Simulation summary

PBEsol+DMFT run on GaPdSc(10-10) slab (space group P-62m, No. 189), 6.3 Å thick layer finished: largest lasting moment of a d shell in the paramagnet = 0.005 μB, largest instantaneous moment of a d shell = 0.774 μB, mass enhancement of the quasiparticles = 1.003
PBEsol+DMFT run on Sr2CuO2ClBr (space group I4mm), K substituting for Sr (site 1 of 2), 1 in 10 finished: largest lasting moment of a d shell in the paramagnet = 0.514 μB, largest instantaneous moment of a d shell = 0.895 μB
PBEsol+DMFT run on La2MnIr3 (space group R-3m), neutral Ir vacancy, 24-atom cell finished: largest lasting moment of a d shell in the paramagnet = 3.456 μB, largest instantaneous moment of a d shell = 3.649 μB
PBEsol+DMFT run on IrLaRhSb2 (space group P4/nmm, No. 129) finished: largest lasting moment of a d shell in the paramagnet = 0.142 μB, largest instantaneous moment of a d shell = 1.159 μB, mass enhancement of the quasiparticles = 1.083
PBEsol+DMFT run on V(001) slab (space group Pm-3n, No. 223), 8.9 Å thick layer finished: largest lasting moment of a d shell in the paramagnet = 1.268 μB, largest instantaneous moment of a d shell = 2.361 μB, mass enhancement of the quasiparticles = 1.608
PBEsol+DMFT run on Fe2Mn3Si3 (space group P63/mcm, No. 193), Mg atom occupying a Mn lattice site, on 1 of 12 sublattice sites finished: largest lasting moment of a d shell in the paramagnet = 2.382 μB, largest instantaneous moment of a d shell = 2.875 μB
PBEsol+DMFT run on GeO4Rh (space group Cmmm, No. 65) finished: largest lasting moment of a d shell in the paramagnet = 0.427 μB, largest instantaneous moment of a d shell = 1.358 μB, mass enhancement of the quasiparticles = 1.617
PBEsol+DMFT run on CrGaAl2 (space group I4/mmm), Ti substituting for Cr, 1 in 8 finished: largest lasting moment of a d shell in the paramagnet = 1.635 μB, largest instantaneous moment of a d shell = 2.469 μB
PBEsol+DMFT run on B5Fe12Si (space group Immm, No. 71) finished: largest lasting moment of a d shell in the paramagnet = 1.261 μB, largest instantaneous moment of a d shell = 2.112 μB
PBEsol+DMFT run on Co4NiPt3(010) slab (space group Immm, No. 71), 3.7 Å thick layer finished: largest lasting moment of a d shell in the paramagnet = 1.699 μB, largest instantaneous moment of a d shell = 1.929 μB, mass enhancement of the quasiparticles = 4.619
PBEsol+DMFT run on CuOSZn(11-20) slab (space group P3m1, No. 156), 10.0 Å thick layer finished: largest lasting moment of a d shell in the paramagnet = 0.084 μB, largest instantaneous moment of a d shell = 0.565 μB, mass enhancement of the quasiparticles = 1.065
PBEsol+DMFT run on AgO3V (space group Im-3, No. 204) finished: largest lasting moment of a d shell in the paramagnet = 0.112 μB, largest instantaneous moment of a d shell = 1.505 μB, mass enhancement of the quasiparticles = 1.125
PBEsol+DMFT run on AgCo (space group R-3m, No. 166) finished: largest lasting moment of a d shell in the paramagnet = 1.475 μB, largest instantaneous moment of a d shell = 1.813 μB
PBEsol+DMFT run on BMn2Rh6(111) slab (space group Fm-3m, No. 225), 8.9 Å thick layer finished: largest lasting moment of a d shell in the paramagnet = 4.158 μB, largest instantaneous moment of a d shell = 4.235 μB
PBEsol+DMFT run on AlO6RuSr2 (space group Fm-3m, No. 225) (remark: not the ground state) finished: largest lasting moment of a d shell in the paramagnet = 2.303 μB, largest instantaneous moment of a d shell = 2.627 μB
PBEsol+DMFT run on Mn6Fe6Pt2CoNi (space group I4mm) finished: largest lasting moment of a d shell in the paramagnet = 3.517 μB, largest instantaneous moment of a d shell = 3.689 μB